First-principles data

Crystal, Space group, Case, Functional, Result, expt.
Pb3CdF8, Pm-3m, -, DFT-PBE, volume 16.8 Å³ per atom, -
Al2GaP2As, P3m1, "biaxially strained by +3% in the (0001) plane, cell otherwise fixed", DFT-PBEsol, mean distance to the nearest neighbour 2.413 Å; shortest distance from Al to its first shell of neighbours 2.387 Å; longest distance from Al to its first shell of neighbours 2.472 Å, -
rock-salt calcium sulfide, -, -, PW91, hole mass (harmonic mean over directions) 0.491 m_e, -
D022 titanium trialuminide, I4/mmm, at 3 GPa, rVV10, volume 15.4 Å³ per atom, -
AlGaAs2, P3m1, uniaxial [0001] strain of +3.6%, PET-OMAD-S (machine-learned potential), "energy relative to the unstrained cell 11.54 meV/atom; uniaxial stress, positive in tension 4.388 GPa", -
barium hexafluorogermanate, R-3m, -, DFT-r2SCAN, lattice constant a 7.329 Å; lattice constant c 7.106 Å; density 4.883 g/cm³; mean distance to the nearest neighbour 1.930 Å, "a = 7.3, c = 7.11 Å (BaSiF6 type), density = 4.56 g/cm³"
HfTiCN, P4/mmm, -, DFT-PBE, density of states within about 0.2 eV of the Fermi level 0.282 states/eV per atom; mean Fermi velocity 6.882 10⁵ m/s, -
antifluorite Li2S, Fm-3m, -, DFT-PBEsol, shear modulus (Hill average) 33.62 GPa; Young's modulus (Hill average) 79.68 GPa; elastic constant C11 85.88 GPa; elastic constant C12 20.25 GPa; elastic constant C44 34.18 GPa, -
TiSiC2, P3m1, -, PET-MAD-S 1.6 (machine-learned potential), energy of formation -0.28 eV per atom, -
Ba, Im-3m, +2.4% uniaxial strain along [111], DFT-PBEsol, resistivity from phonons at 300 K (in the basal plane) 31.42 μΩ cm; resistivity from phonons at 300 K (along c) 29.93 μΩ cm; electron-phonon coupling constant λ 0.266; electrons' mean free path at 300 K 9.692 nm, "unstrained Ba (Im-3m): resistivity = 36 μΩ cm (293 K, electrical conductivity); unstrained Ba (bcc, Im-3m): resistivity = 35.7 μΩ cm (293 K)"
MoTa2N3, P-62m, -, DFT-PBEsol, lowest optical phonon at the zone centre (negative if imaginary) 175.4 cm⁻¹, -
layered perovskite strontium orthotitanate, -, uniaxial [001] strain of -1.5%, DFT-PBEsol, lattice constant a 3.891 Å; lattice constant c 12.33 Å; density 5.106 g/cm³; mean distance to the nearest neighbour 2.086 Å; shortest distance from Ti to its first shell of neighbours 1.946 Å; longest distance from Ti to its first shell of neighbours 1.964 Å, "unstrained Sr2TiO4 (I4/mmm): density = 4.7 g/cm³; unstrained Sr2TiO4 (K2NiF4 type, I4/mmm): a = 3.88, c = 12.6 Å (X-ray diffraction)"
GaBP2, R3m, -, DFT-PBEsol, lattice constant a 3.508 Å; lattice constant c 17.58 Å; density 3.788 g/cm³; mean distance to the nearest neighbour 2.067 Å; shortest distance from B to its first shell of neighbours 1.955 Å; longest distance from B to its first shell of neighbours 2.112 Å, -
AlInP2, P3m1, -4.5% isotropic strain within the (0001) plane, DFT-PBEsol, bulk modulus 97 GPa, -
Sr4TeS3, Pm-3m, -, SCAN, energy of formation -2.26 eV per atom, -
normal spinel magnesium aluminate, -, -4.5% isotropic strain within the (001) plane, PET-OMAD-S+D3(BJ) (machine-learned potential), mean lattice thermal conductivity at 300 K 32.56 W/(m K); lattice thermal conductivity across the c axis at 300 K 33.69 W/(m K); lattice thermal conductivity along the c axis at 300 K 30.32 W/(m K); mean lattice thermal conductivity at 300 K with a single isotope of each element 33.00 W/(m K), "unstrained MgAl2O4 (Fd-3m): thermal conductivity = 15 W/(m K) (ceramic); unstrained MgAl2O4 (spinel, Fd-3m): thermal conductivity = 0.15 W/(cm K) (single crystal, 298 K)"